Ge replacing Zr in hexagonal zirconium boride (space group P6/mmm, #191) was studied in r²SCAN, where its QTAIM atomic charge q(Ge) equals 0.57 e, its Ge magnetic moment equals 0 Bohr magnetons, its Ω$_{rel}$ equals 0.3 Å³, its closest Ge-B contact equals 2.57 angstrom and its closest Ge-Zr contact equals 3.13 angstrom. Within r²SCAN, the P-S pair (P$_\text{Ge}$–S$_\text{Ge}$) in diamond-cubic germanium (space group Fd$\bar{3}$m, #227) (at the measured lattice, charge +1, atom: Ge with 1 S at 2.37 Å and 3 Ge at 2.42 to 2.47 Å, 2.4 Å from the defect) is found to have a QTAIM atomic charge of Ge in the ground state of 0.27 e and a Δq$_{Bader}$(Ge) relative to the pristine bulk of 0.27 e. Within r²SCAN, the Al-As pair (Al$_\text{Ge}$–As$_\text{Ge}$) in rutile germanium(IV) oxide (in the q = 0 charge state) is found to have a Q_Ge (Bader, single atom at r = 4.2 Å from the defect centre) of 2.58 e and a Q_Ge (Bader, single atom at r = 4.3 Å from the defect centre) of 2.58 e.